DFT results

Crystal, System, Theory, Remark, "log10 of the net turnover frequency in s⁻¹ at 150 °C, neglecting competing reactions", "log10 of the net turnover frequency in s⁻¹ at 250 °C, neglecting competing reactions", "log10 of the net turnover frequency in s⁻¹ at 350 °C, neglecting competing reactions", "log10 of the net turnover frequency in s⁻¹ at 450 °C, neglecting competing reactions"
"O-Ru(cymene)(chd·H)*-decorated amorphous HfO2 (6.7 OH per nm²), made by O-H* + Ru(cymene)(chd) → O-Ru(cymene)(chd·H)*", "reaction Ru(cymene)(chd·H)* + H2 → RuH(cymene)(chd·H)* + H* (with that H on an atom that held the fragment), lateral cell area 1.19 nm², under 10 Pa of gas", transition-state theory on ωB97M-V//r2SCAN+rVV10, "not checked against measurements; a by-product's leaving isn't counted; a lower path may exist; a product has no bond to the surface, and might desorb; one patch of a glass that a learned potential made; other bonds change too; with estimated vibrations", -17.0, -13.0, -10.2, -8.3